| compound | symmetry | theory | remark | room-temperature resistivity [micro-ohm cm] |
|---|---|---|---|---|
| Ti6InGe | P-6m2 | r2SCAN meta-GGA | - | 106.9 |
| PdAu3 | I4/mmm | r2SCAN meta-GGA | - | 2.5 |
| B33 HfNi | Cmcm | DFT (PBEsol) | - | 27.3 |
| ZrWTiN2 | Cc | r2SCAN meta-GGA | doubtful | 85.7 |